Relaxed structures from a DFT study of Cl on C's site next to a vacancy of Si in SiC (P63mc)

They can include metastable forms and reference structures, such as a clean host or a free molecule. Learned potentials proposed many of the starting structures, and made any amorphous part.

A periodic cell (C199ClSi199, charge +1, net moment 2 μB), relaxed in r2SCAN:
399
Lattice="15.3893 0 0 -7.6947 13.3275 0 0 0 20.1545" pbc="T T T"
Si 6.157 -0.001 0.004
Si 4.622 2.662 0.002
Si 7.695 2.665 0
Si 10.773 2.666 0
Si 6.159 5.329 0
Si 9.235 5.331 0
Si -4.615 7.996 0.004
Si -1.541 8 0.001
Si 1.537 7.998 -0.001
Si 7.7 7.994 0.002
Si -6.136 10.654 0.008
Si -3.077 10.662 0.004
Si -0.004 10.662 0.001
Si -4.6 13.314 0.008
C 3.215 0.084 1.837
C 9.23 10.502 1.837
C 9.235 0.003 1.887
C 12.309 0.002 1.886
C 1.549 2.687 1.885
C 4.622 2.68 1.891
C 7.697 2.666 1.889
C 10.778 2.662 1.892
C 13.847 2.667 1.886
C 0.001 5.337 1.89
C 3.085 5.338 1.887
C 6.158 5.33 1.889
C 9.235 5.329 1.889
C 12.309 5.329 1.887
C -4.607 7.985 1.891
C -1.539 7.998 1.89
C 1.539 7.997 1.89
C 4.614 7.986 1.887
C 7.684 7.985 1.891
C 6.142 10.643 1.885
C -3.078 10.662 1.889
C -0.001 10.662 1.89
C 3.073 10.659 1.89
Cl -7.505 13.218 1.926
C -1.524 13.325 1.891
Si 3.09 1.768 2.537
Si 6.156 1.773 2.52
Si 9.23 1.779 2.524
Si 12.302 1.782 2.541
Si 4.624 4.446 2.525
Si 7.696 4.442 2.522
Si 10.769 4.445 2.524
Si -1.549 4.477 2.528
Si 1.555 4.48 2.526
Si -3.078 7.111 2.523
Si -0.003 7.119 2.523
Si 3.075 7.11 2.524
Si 6.156 7.1 2.525
Si 9.237 7.11 2.52
Si 4.592 9.741 2.526
Si -4.621 9.785 2.525
Si -1.546 9.777 2.521
Si 1.528 9.771 2.523
Si 7.709 9.768 2.537
Si -3.09 12.437 2.525
Si -0.003 12.437 2.523
Si 3.044 12.431 2.528
Si 0.013 2.042 2.622
Si 5.933 12.296 2.622
C -0.006 1.797 4.434
C 3.079 1.784 4.423
C 6.155 1.778 4.416
C 9.232 1.778 4.417
C 12.309 1.778 4.427
C -1.543 4.447 4.419
C 1.54 4.448 4.419
C 4.617 4.446 4.418
C 7.694 4.443 4.416
C 10.771 4.444 4.417
C -3.079 7.109 4.417
C -0.002 7.11 4.417
C 3.076 7.109 4.417
C 6.153 7.107 4.418
C 9.232 7.109 4.416
C -4.617 9.772 4.416
C -1.541 9.775 4.416
C 1.536 9.774 4.417
C 4.613 9.77 4.419
C 7.689 9.769 4.423
C -3.076 12.44 4.416
C -0.001 12.439 4.417
C 3.072 12.44 4.419
C 6.135 12.434 4.434
C -6.158 12.44 4.568
Si 6.15 0 5.04
Si 9.223 0.002 5.045
Si 4.62 2.667 5.044
Si 7.69 2.667 5.042
Si 10.762 2.672 5.047
Si 0 5.339 5.047
Si 3.083 5.335 5.046
Si 6.156 5.331 5.043
Si 9.23 5.334 5.042
Si 12.304 5.34 5.045
Si -4.619 8.002 5.04
Si -1.542 8.001 5.042
Si 1.537 7.998 5.043
Si 4.616 7.99 5.046
Si 7.694 7.993 5.044
Si -6.153 10.671 5.025
Si -3.083 10.665 5.039
Si -0.005 10.663 5.042
Si 3.071 10.658 5.047
Si -7.682 13.32 5.045
Si -4.623 13.32 5.025
Si 12.288 0.009 5.067
Si 1.563 2.677 5.062
Si 13.831 2.681 5.067
Si 6.158 10.636 5.062
C 3.085 0.007 6.935
C 6.156 0.002 6.929
C 9.231 0.001 6.931
C 12.305 0.002 6.94
C 15.374 0.009 6.935
C 1.538 2.669 6.937
C 4.618 2.668 6.932
C 7.693 2.666 6.93
C 10.77 2.667 6.932
C 13.845 2.67 6.94
C -3.08 5.333 6.931
C -0.002 5.333 6.931
C 3.077 5.332 6.931
C 6.155 5.331 6.931
C 9.232 5.332 6.93
C -1.541 7.998 6.929
C 1.537 7.998 6.93
C 4.615 7.997 6.931
C 7.693 7.994 6.932
C 10.771 7.996 6.929
C -3.08 10.663 6.928
C -0.002 10.663 6.929
C 3.075 10.663 6.931
C 6.152 10.662 6.937
C 9.231 10.653 6.935
Si 1.542 0.885 7.559
Si 4.618 0.89 7.563
Si 7.69 0.89 7.561
Si 10.764 0.892 7.567
Si 13.843 0.893 7.572
Si -0.001 3.559 7.567
Si 3.082 3.556 7.565
Si 6.155 3.555 7.562
Si 9.229 3.557 7.562
Si 12.305 3.56 7.567
Si -1.542 6.223 7.562
Si 1.538 6.222 7.562
Si 4.617 6.219 7.562
Si 7.693 6.219 7.562
Si 10.769 6.223 7.561
Si -3.081 8.888 7.559
Si -0.003 8.887 7.56
Si 3.076 8.884 7.562
Si 6.156 8.881 7.565
Si 9.233 8.884 7.563
Si 4.612 11.549 7.567
Si 7.699 11.549 7.559
Si -4.62 11.553 7.555
Si -1.543 11.552 7.559
Si 1.534 11.551 7.562
C 1.537 0.889 9.454
C 4.618 0.891 9.458
C 7.694 0.89 9.456
C 10.77 0.89 9.458
C 13.846 0.891 9.461
C -0.002 3.555 9.458
C 3.077 3.555 9.457
C 6.156 3.555 9.456
C 9.232 3.555 9.456
C 12.309 3.556 9.458
C -1.54 6.22 9.455
C 1.538 6.22 9.456
C 4.616 6.22 9.456
C 7.694 6.219 9.456
C 10.771 6.22 9.456
C -3.079 8.885 9.454
C -0.001 8.886 9.455
C 3.077 8.886 9.456
C 6.155 8.885 9.457
C 9.232 8.883 9.458
C -4.618 11.551 9.454
C -1.54 11.552 9.454
C 1.537 11.551 9.455
C 4.615 11.551 9.458
C 7.693 11.552 9.454
Si -0.001 0.001 10.077
Si 3.078 0 10.075
Si 6.155 0.001 10.078
Si 9.23 0.001 10.079
Si 12.308 0.001 10.081
Si -1.541 2.668 10.081
Si 1.538 2.666 10.077
Si 4.618 2.666 10.079
Si 7.693 2.666 10.079
Si 10.769 2.667 10.08
Si -3.08 5.334 10.079
Si -0.001 5.334 10.078
Si 3.077 5.332 10.078
Si 6.156 5.331 10.079
Si 9.233 5.332 10.079
Si -4.618 7.997 10.078
Si -1.541 7.998 10.077
Si 1.537 7.998 10.078
Si 4.616 7.996 10.078
Si 7.695 7.996 10.079
Si -6.155 10.662 10.075
Si -3.079 10.663 10.075
Si -0.002 10.663 10.077
Si 3.075 10.662 10.078
Si 6.155 10.663 10.077
C -0.001 0.001 11.966
C 3.078 0 11.965
C 6.156 0 11.967
C 9.233 0 11.967
C 12.31 0 11.969
C -1.54 2.667 11.969
C 1.538 2.666 11.966
C 4.617 2.667 11.967
C 7.694 2.666 11.968
C 10.771 2.666 11.968
C -3.079 5.332 11.967
C -0.001 5.332 11.967
C 3.078 5.332 11.967
C 6.155 5.331 11.967
C 9.233 5.331 11.968
C -4.617 7.996 11.967
C -1.539 7.997 11.966
C 1.538 7.997 11.967
C 4.616 7.996 11.967
C 7.694 7.996 11.967
C -6.156 10.662 11.965
C -3.078 10.662 11.965
C -0.001 10.662 11.966
C 3.076 10.662 11.967
C 6.155 10.662 11.966
Si 0 1.778 12.593
Si 3.079 1.778 12.592
Si 6.156 1.777 12.596
Si 9.232 1.777 12.597
Si 12.31 1.778 12.595
Si -1.54 4.445 12.595
Si 1.539 4.445 12.593
Si 4.617 4.443 12.596
Si 7.694 4.443 12.597
Si 10.772 4.444 12.597
Si -3.078 7.109 12.596
Si -0.001 7.11 12.596
Si 3.077 7.109 12.596
Si 6.155 7.108 12.596
Si 9.234 7.108 12.596
Si -4.616 9.773 12.592
Si -1.539 9.774 12.595
Si 1.537 9.774 12.596
Si 4.615 9.773 12.593
Si 7.695 9.772 12.592
Si -6.155 12.439 12.591
Si -3.077 12.438 12.592
Si -0.001 12.439 12.596
Si 3.075 12.438 12.595
Si 6.155 12.439 12.593
C 0 1.778 14.492
C 3.079 1.778 14.489
C 6.156 1.777 14.492
C 9.234 1.777 14.493
C 12.311 1.777 14.491
C -1.539 4.445 14.491
C 1.539 4.445 14.489
C 4.617 4.444 14.491
C 7.695 4.442 14.493
C 10.773 4.443 14.493
C -3.077 7.108 14.492
C 0 7.109 14.492
C 3.077 7.108 14.492
C 6.155 7.108 14.491
C 9.234 7.107 14.492
C -4.614 9.772 14.488
C -1.538 9.773 14.491
C 1.538 9.773 14.492
C 4.614 9.772 14.489
C 7.695 9.772 14.489
C -6.155 12.439 14.49
C -3.075 12.438 14.488
C 0.001 12.438 14.492
C 3.076 12.438 14.491
C 6.156 12.438 14.492
Si 0.001 -0.001 15.101
Si 3.084 -0.001 15.102
Si 6.158 -0.001 15.111
Si 9.232 0 15.113
Si 12.307 -0.001 15.103
Si -1.54 2.67 15.103
Si 1.542 2.67 15.102
Si 4.619 2.667 15.11
Si 7.695 2.666 15.114
Si 10.771 2.666 15.113
Si -3.078 5.332 15.113
Si 0 5.334 15.111
Si 3.079 5.332 15.112
Si 6.156 5.331 15.114
Si 9.233 5.331 15.114
Si -4.615 7.995 15.111
Si -1.539 7.997 15.114
Si 1.539 7.997 15.113
Si 4.616 7.995 15.112
Si 7.694 7.994 15.11
Si -6.152 10.658 15.102
Si -3.076 10.661 15.111
Si 0 10.662 15.114
Si 3.076 10.66 15.111
Si 6.153 10.657 15.102
C 9.234 -0.001 17.005
C -1.539 2.671 16.998
C 1.542 2.674 16.994
C 4.619 2.668 17
C 7.696 2.665 17.005
C 10.773 2.665 17.005
C -3.077 5.331 17.005
C 0.001 5.333 17.003
C 3.079 5.332 17.004
C 6.157 5.331 17.004
C 9.234 5.33 17.005
C -4.613 7.994 17
C -1.538 7.997 17.004
C 1.539 7.997 17.005
C 4.616 7.995 17.004
C 7.694 7.994 17
C -6.149 10.655 16.992
C -3.076 10.661 17.001
C 0 10.661 17.004
C 3.077 10.661 17.003
C 6.15 10.655 16.994
C -7.692 13.326 17.011
C -4.607 13.326 16.992
C -1.535 13.326 17
C 4.612 13.325 16.998
Si 1.567 0.902 17.59
Si 4.627 0.891 17.627
Si 7.695 0.889 17.633
Si 10.767 0.89 17.63
Si 13.831 0.9 17.591
Si 0.002 3.56 17.624
Si 3.085 3.558 17.63
Si 6.158 3.554 17.634
Si 9.233 3.555 17.635
Si 12.308 3.558 17.63
Si -1.539 6.222 17.633
Si 1.54 6.221 17.633
Si 4.619 6.218 17.632
Si 7.696 6.218 17.634
Si 10.772 6.22 17.633
Si -3.078 8.885 17.634
Si 0 8.885 17.635
Si 3.077 8.883 17.633
Si 6.156 8.877 17.63
Si 9.237 8.875 17.627
Si -4.612 11.548 17.629
Si 1.537 11.55 17.633
Si 4.613 11.546 17.624
Si 7.697 11.519 17.59
Si -1.539 11.55 17.634
C 1.558 0.901 19.502
C 4.624 0.892 19.515
C 7.697 0.889 19.53
C 10.777 0.887 19.532
C 13.838 0.895 19.515
C 0.002 3.558 19.526
C 3.079 3.554 19.53
C 6.157 3.554 19.53
C 9.237 3.552 19.532
C 12.315 3.551 19.532
C -1.539 6.221 19.531
C 1.541 6.22 19.531
C 4.619 6.218 19.529
C 7.696 6.218 19.53
C 10.774 6.217 19.53
C -3.078 8.885 19.53
C 0 8.885 19.531
C 3.078 8.884 19.531
C 6.157 8.884 19.53
C 9.234 8.877 19.515
C 1.538 11.55 19.531
C 4.614 11.547 19.526
C 7.693 11.528 19.502
C -4.616 11.55 19.522
C -1.539 11.551 19.53
Si -7.685 13.322 19.799
Si -1.533 2.682 20.14
Si 1.54 2.682 20.141
Si 6.142 10.653 20.141
Si 4.606 13.314 20.14
Si -3.078 5.335 20.151
Si 0 5.341 20.151
Si 3.081 5.334 20.151
Si 4.616 7.992 20.151
Si 3.069 10.657 20.151
Si 1.535 13.326 20.151

A periodic cell (C199ClSi199, net moment 1 μB), relaxed in r2SCAN:
399
Lattice="15.3893 0 0 -7.6947 13.3275 0 0 0 20.1545" pbc="T T T"
Si 6.156 0.001 -0.001
Si 4.618 2.666 -0.002
Si 7.694 2.666 -0.002
Si 3.079 5.332 -0.001
Si 6.156 5.332 0
Si 9.232 5.331 -0.001
Si 1.54 7.998 -0.001
Si 4.617 7.997 0
Si 7.694 7.997 0
Si 10.77 7.997 -0.001
Si -3.079 10.662 -0.001
Si 0.001 10.663 -0.001
Si 3.078 10.662 -0.002
Si 6.155 10.661 -0.001
Si 9.232 10.661 -0.001
C 6.155 0 1.889
C 9.231 -0.001 1.886
C 1.539 2.665 1.886
C 4.617 2.665 1.889
C 7.692 2.665 1.888
C 10.768 2.665 1.883
C 13.847 2.664 1.882
C -0.001 5.332 1.886
C 3.078 5.331 1.89
C 6.154 5.331 1.891
C 9.231 5.331 1.889
C 12.308 5.332 1.884
C -1.54 7.997 1.887
C 1.539 7.997 1.889
C 4.616 7.996 1.891
C 7.693 7.996 1.89
C 10.77 7.997 1.888
C -3.079 10.661 1.889
C -0.001 10.662 1.889
C 3.076 10.66 1.888
C 6.154 10.66 1.889
C 9.232 10.66 1.888
C -4.617 13.326 1.886
C 4.614 13.324 1.883
C 7.694 13.324 1.884
Si -0.003 1.773 2.505
Si 3.079 1.774 2.51
Si 6.155 1.776 2.518
Si 9.23 1.775 2.515
Si 12.305 1.773 2.505
Si -1.544 4.442 2.504
Si 1.539 4.443 2.508
Si 4.617 4.442 2.518
Si 7.694 4.442 2.519
Si 10.769 4.442 2.515
Si -3.081 7.109 2.514
Si -0.002 7.111 2.51
Si 3.078 7.108 2.518
Si 6.155 7.108 2.52
Si 9.232 7.107 2.52
Si -4.619 9.773 2.519
Si -1.54 9.774 2.517
Si 1.538 9.774 2.518
Si 4.616 9.774 2.52
Si 7.693 9.773 2.52
Si -6.156 12.436 2.514
Si -3.078 12.438 2.517
Si -0.001 12.439 2.518
Si 3.074 12.437 2.515
Si 6.153 12.437 2.516
C -0.004 1.773 4.4
C 3.081 1.772 4.41
C 6.153 1.775 4.415
C 9.226 1.773 4.408
C 12.298 1.769 4.396
C -1.544 4.441 4.4
C 1.537 4.442 4.409
C 4.614 4.441 4.417
C 7.693 4.441 4.416
C 10.77 4.441 4.41
C -3.08 7.11 4.408
C -0.003 7.113 4.41
C 3.076 7.106 4.417
C 6.154 7.107 4.417
C 9.232 7.107 4.416
C -4.618 9.772 4.414
C -1.54 9.773 4.414
C 1.536 9.771 4.415
C 4.615 9.772 4.416
C 7.693 9.773 4.416
C -6.154 12.435 4.407
C -3.078 12.437 4.414
C -0.003 12.437 4.414
C 3.071 12.434 4.407
C 6.154 12.438 4.411
Si 1.542 2.655 4.998
Si 4.618 2.663 5.035
Si 7.693 2.663 5.038
Si 10.763 2.66 5.028
Si 13.83 2.652 4.996
Si -0.007 5.339 4.998
Si 3.078 5.331 5.034
Si 6.156 5.331 5.039
Si 9.233 5.33 5.04
Si 12.306 5.335 5.026
Si -1.545 8 5.033
Si 1.538 7.999 5.035
Si 4.617 7.998 5.039
Si 7.694 7.997 5.04
Si 10.77 7.996 5.037
Si -3.08 10.661 5.036
Si -0.002 10.662 5.037
Si 3.076 10.662 5.039
Si 6.154 10.663 5.042
Si 9.232 10.66 5.038
Si -4.618 13.319 5.033
Si -1.54 13.325 5.037
Si 1.537 13.325 5.037
Si 4.608 13.321 5.033
Si 7.696 13.32 5.031
C 13.828 2.648 6.891
C 1.54 2.658 6.916
C 4.61 2.663 6.929
C 7.69 2.663 6.926
C 10.763 2.656 6.906
C -3.077 5.337 6.911
C -0.006 5.336 6.917
C 3.074 5.328 6.934
C 6.153 5.329 6.929
C 9.234 5.328 6.929
C -1.54 7.997 6.926
C 1.534 7.992 6.929
C 4.614 7.995 6.929
C 7.693 7.995 6.929
C 10.771 7.995 6.927
C -3.078 10.661 6.926
C -0.002 10.66 6.927
C 3.074 10.659 6.927
C 6.154 10.664 6.93
C 9.232 10.66 6.927
C -7.685 13.325 6.908
C -4.616 13.326 6.925
C -1.541 13.326 6.927
C 1.534 13.325 6.925
C 4.602 13.324 6.904
Si -0.026 3.538 7.277
Si 1.533 0.867 7.546
Si 3.08 3.553 7.549
Si 12.289 3.553 7.546
Si -1.557 6.225 7.547
Si 1.54 6.222 7.549
Si 13.842 0.848 7.585
Si 4.618 0.882 7.557
Si 7.696 0.886 7.559
Si 10.775 0.886 7.556
Si 9.235 3.548 7.562
Si 6.157 3.552 7.557
Si 4.62 6.221 7.56
Si 7.696 6.218 7.561
Si 10.772 6.217 7.562
Si -3.084 8.886 7.556
Si -0.003 8.889 7.557
Si 3.077 8.887 7.558
Si 6.156 8.889 7.562
Si 9.232 8.884 7.56
Si -4.62 11.544 7.556
Si -1.54 11.549 7.559
Si 1.539 11.551 7.559
Si 4.614 11.557 7.569
Si 7.693 11.553 7.568
C 13.852 0.727 9.369
C 1.55 0.865 9.45
C 10.772 0.883 9.447
C 12.14 3.654 9.371
C 4.62 0.883 9.456
C 7.694 0.885 9.454
Cl -0.243 3.423 9.547
C 9.217 3.547 9.455
C 3.071 3.553 9.454
C 6.151 3.554 9.453
C -1.549 6.241 9.453
C 1.537 6.215 9.454
C 4.611 6.214 9.456
C 7.693 6.217 9.455
C 10.77 6.232 9.457
C -3.084 8.891 9.453
C -0.002 8.889 9.456
C 3.074 8.877 9.454
C 6.154 8.882 9.455
C 9.234 8.878 9.455
C -4.614 11.539 9.453
C -1.54 11.549 9.455
C 1.536 11.549 9.454
C 4.596 11.533 9.459
C 7.713 11.532 9.459
Si 9.244 0.002 10.076
Si 12.345 0.022 10.062
Si 15.339 0.004 10.075
Si 4.645 2.652 10.087
Si 7.696 2.66 10.081
Si 10.783 2.652 10.083
Si 3.085 5.334 10.097
Si 6.159 5.331 10.081
Si 9.235 5.323 10.079
Si 12.302 5.322 10.102
Si -1.553 8.032 10.087
Si 1.544 8.026 10.088
Si 4.619 7.998 10.081
Si 7.693 7.995 10.079
Si 10.767 7.999 10.085
Si -3.076 10.664 10.082
Si 0.003 10.672 10.081
Si 3.077 10.663 10.081
Si 6.151 10.669 10.075
Si 9.232 10.652 10.083
Si -4.598 13.297 10.085
Si -1.53 13.324 10.081
Si 1.749 2.515 10.187
Si -0.016 5.579 10.187
C 0.002 0.003 11.968
C 6.159 0 11.97
C 9.238 0.002 11.966
C 12.318 0.008 11.961
C 1.55 2.662 11.992
C 4.622 2.664 11.972
C 7.698 2.665 11.969
C 10.779 2.667 11.968
C -3.075 5.338 11.979
C 0.003 5.347 11.995
C 3.081 5.333 11.973
C 6.158 5.331 11.968
C 9.236 5.332 11.968
C -4.615 8 11.971
C -1.539 8.004 11.974
C 1.54 8.003 11.973
C 4.618 7.998 11.968
C 7.696 7.997 11.968
C -6.152 10.662 11.971
C -3.077 10.663 11.969
C 0.001 10.665 11.97
C 3.079 10.665 11.969
C 6.157 10.664 11.966
C -4.613 13.325 11.971
C -1.526 2.687 12.11
Si -0.053 1.788 12.6
Si 3.099 1.763 12.628
Si 6.168 1.775 12.604
Si 9.249 1.78 12.597
Si 12.36 1.804 12.575
Si -1.554 4.401 12.613
Si 1.549 4.449 12.612
Si 4.626 4.443 12.605
Si 7.701 4.442 12.598
Si 10.779 4.437 12.598
Si -3.081 7.106 12.607
Si 0 7.135 12.63
Si 3.083 7.116 12.605
Si 6.159 7.111 12.599
Si 9.235 7.107 12.598
Si -4.618 9.775 12.603
Si -1.538 9.782 12.605
Si 1.545 9.787 12.604
Si 4.62 9.781 12.597
Si 7.693 9.777 12.597
Si -6.167 12.442 12.598
Si -3.073 12.437 12.604
Si 0.009 12.444 12.6
Si 3.094 12.453 12.591
Si 6.153 12.451 12.593
C 0.023 1.767 14.512
C 3.086 1.776 14.507
C 6.158 1.778 14.497
C 9.233 1.778 14.493
C 12.297 1.77 14.503
C 1.537 4.443 14.498
C 4.618 4.443 14.496
C 7.696 4.444 14.494
C 10.777 4.444 14.497
C -1.537 4.475 14.519
C -3.078 7.116 14.499
C 0.003 7.118 14.509
C 3.079 7.11 14.496
C 6.157 7.109 14.494
C 9.235 7.109 14.494
C -4.615 9.775 14.497
C -1.537 9.778 14.498
C 1.541 9.777 14.497
C 4.618 9.775 14.493
C 7.696 9.775 14.493
C -6.152 12.437 14.495
C -3.075 12.44 14.497
C 0.002 12.441 14.495
C 3.079 12.439 14.491
C 6.158 12.443 14.495
Si 0.004 0.003 15.121
Si 6.159 0 15.119
Si 9.239 0.003 15.114
Si 12.311 0.009 15.115
Si -1.539 2.667 15.085
Si 1.536 2.658 15.126
Si 4.623 2.666 15.123
Si 7.701 2.666 15.116
Si 10.779 2.66 15.116
Si -3.074 5.337 15.125
Si -0.007 5.336 15.129
Si 3.078 5.332 15.12
Si 6.16 5.333 15.118
Si 9.239 5.33 15.116
Si -4.617 7.999 15.119
Si -1.543 8.002 15.124
Si 1.543 8.004 15.124
Si 4.62 8.001 15.117
Si 7.697 7.999 15.116
Si -6.156 10.663 15.116
Si -3.078 10.663 15.12
Si 0.002 10.666 15.119
Si 3.082 10.669 15.115
Si 6.157 10.669 15.114
Si -4.617 13.322 15.122
C 3.079 0 17.009
C 6.157 0.001 17.007
C 9.235 0.001 17.005
C -1.538 2.667 16.998
C 1.544 2.669 17.013
C 4.619 2.667 17.009
C 7.695 2.667 17.006
C 10.77 2.669 17.009
C -3.082 5.335 17.014
C 0.005 5.335 17.015
C 3.08 5.333 17.008
C 6.157 5.332 17.006
C 9.233 5.333 17.006
C -4.618 7.998 17.008
C -1.539 7.999 17.011
C 1.541 7.999 17.01
C 4.618 7.998 17.006
C 7.695 7.997 17.006
C -6.156 10.662 17.007
C -3.077 10.663 17.008
C 0.001 10.664 17.008
C 3.079 10.663 17.006
C 6.156 10.662 17.006
C -7.694 13.324 17.011
C 4.618 13.325 17.009
Si 1.537 0.889 17.636
Si 4.618 0.889 17.637
Si 7.697 0.89 17.635
Si 10.775 0.89 17.633
Si 13.85 0.892 17.63
Si -0.003 3.553 17.632
Si 3.079 3.555 17.639
Si 6.158 3.555 17.636
Si 9.235 3.555 17.636
Si 12.314 3.553 17.63
Si -1.54 6.219 17.637
Si 1.541 6.221 17.64
Si 4.619 6.221 17.636
Si 7.696 6.221 17.635
Si 10.771 6.22 17.638
Si -3.079 8.886 17.638
Si 0.001 8.887 17.637
Si 3.08 8.888 17.636
Si 6.157 8.887 17.635
Si 9.233 8.886 17.636
Si -4.618 11.55 17.637
Si -1.538 11.552 17.637
Si 1.541 11.553 17.635
Si 4.619 11.553 17.635
Si 7.694 11.551 17.637
C 1.539 0.888 19.532
C 4.617 0.889 19.532
C 7.694 0.889 19.531
C 10.772 0.888 19.53
C 13.85 0.888 19.529
C 0 3.554 19.53
C 3.079 3.556 19.534
C 6.156 3.555 19.532
C 9.231 3.556 19.532
C 12.311 3.554 19.529
C -1.539 6.221 19.533
C 1.541 6.221 19.534
C 4.617 6.22 19.532
C 7.693 6.22 19.532
C 10.769 6.221 19.533
C -3.079 8.885 19.533
C 0 8.886 19.533
C 3.079 8.885 19.532
C 6.155 8.884 19.532
C 9.232 8.885 19.532
C -4.618 11.55 19.532
C 4.617 11.548 19.531
C 7.694 11.548 19.532
C -1.539 11.551 19.533
C 1.539 11.55 19.531
Si 12.311 -0.001 20.149
Si 1.538 2.666 20.149
Si 10.771 2.666 20.149
Si 13.848 2.665 20.146
Si 0 5.331 20.149
Si 12.309 5.331 20.149
Si 7.693 13.326 20.149
Si 3.077 0 20.151
Si 9.234 0 20.151
Si -1.54 7.997 20.152
